Calculated properties

Formula, Space group, Method, Distance to the next valence band [eV]
C16H10ClN3O2Zn, No. 11, r2SCAN+rVV10, 0.13
Sr3MgPtO6, No. 167, r2SCAN, 0.10